First-principles data

| formula | space group | case | method | E_surf [J m-2] | observed |
|---|---|---|---|---|---|
| zinc-blende GaAs | F-43m | (110) surface, 4.1 Å film | GGA-PBE | 0.44 | surface energy = 0.76 J/m² (single crystal, (110) face, double cantilever beam) |
| Al2AsSb | R3m | (11-20) facet, 10.6 Å slab | GGA-PBE | 0.55 | - |
| CuGaTe2 | R-3m | (11-20) facet, 6.1 Å slab | GGA-PBE | 0.39 | - |
| In2Al3P4As | Imm2 | (100) facet, 6.0 Å slab | PET-OMat-S (machine-learned potential) | 0.75 | - |